Formula, Space group, Case, Functional, Remark, Result
SrBF5, No. 31, -, PBEsol, -, photon energy at which the absorption coefficient reaches 10 μm⁻¹ 8.713 eV; R at 589 nm 3.919 %; n at 589 nm 1.494; extinction coefficient k at 589 nm 0.000; n at 193 nm 1.600; extinction coefficient k at 193 nm 0.000
Hf3AlAs, No. 63, -, PBEsol, -, min. optical phonon freq. at Γ (imag. as negative) 51.10 cm⁻¹
Fr4MgP2, R-3m, -, PBEsol, -, elastic stiffness c44 4.12 GPa; ν (Hill average) 0.308; longitudinal sound velocity vl (polycrystalline) 1.987 km s⁻¹; polycrystalline shear wave velocity 1.046 km s⁻¹; Debye temperature (elastic) 97.59 K
PbVS3, No. 36, ferromagnetically ordered, PBEsol, -, magnetic moment per atom 0.20 μ_B/atom
K2NaUBr6, Fm-3m, -, PBEsol, -, E_form -1.54 eV/atom
Ca2Zn4AlSi3, No. 21, -, PBEsol, without LO-TO splitting, maximum zone-center phonon frequency (no LO-TO splitting) 308 cm⁻¹
Cu2Bi2ZrO4Se2, I4/mmm, -, LDA+U, -, reciprocal of the direction-averaged inverse hole effective mass 0.607 m_e
rock-salt AgF, Fm-3m, -, r2SCAN, -, density of states within about 0.2 eV of the Fermi energy 0.504 states/eV per atom; average Fermi velocity 1.536 10⁵ m/s
Li2HPSe4, No. 1, -, r2SCAN, -, volume 21.9 A^3/atom
C8H7BrO2, No. 2, at a pressure of 8 GPa, LDA, -, calculated band gap Eg 1.77 eV
La2Sc2HfZrPt4, No. 21, -, r2SCAN, -, Debye temperature (elastic) 195.0 K
Pd6CoAl2, No. 69, under biaxial strain of -1% in the (001) plane, r2SCAN, "doubtful: the cells may be in different spin or electronic states, so their differences needn't come from the stated change", density of states within about 0.2 eV of the Fermi energy 0.581 states/eV per atom; spin polarisation in the vicinity of the Fermi level -49.37 %; largest single-site spin moment (m_max) 2.111 μB